monoclinic ZrO2 in P21/c, Ru on Zr's site, net spin 0 μB at charge -2 and 1 μB at charge -3; r²SCAN (remark: a lower electronic state was found; one charge is never the lowest (negative U); one vibration describes it poorly; one charge would lose its carrier to a band; such barriers missed their lab check, and real ones can be far lower); classical electron trapping barrier from configuration-coordinate potential energy curves, defect charge -2 before capture 1.04 eV
reaction Al(iPr-amd)Cl* → Al(iPr-amd)* + Cl* on Al-terminated θ-CuAl2(001), iPr-amd: N,N'-diisopropylacetamidinate; optB88-vdW//rev-vdW-DF2 (remark: the same calculation in rev-vdW-DF2 missed its lab check); activation energy (Ea) relative to the adsorbed reactant state 0.56 eV
the gas-phase dissociation BCl → B + Cl; PBE0-D3(BJ)//ωB97X-D3(BJ) (remark: not checked against measurements); BDE(0 K) 5.25 eV
atomic O adsorbed on TiN(111), with a full layer of NH in the places of the next N, coverage 1.08 per nm²; r²SCAN+rVV10 (remark: an idealized termination; a bond of the surface opens); slab deformation energy 3.10 eV; interaction energy of the strained adsorbate and surface in the distortion/interaction analysis -8.20 eV; non-local dispersion part of the adsorption energy 0.05 eV; change in vibrational zero-point energy (ZPE) due to adsorption 0.08 eV; highest harmonic vibrational frequency of the adsorbate 994 1/cm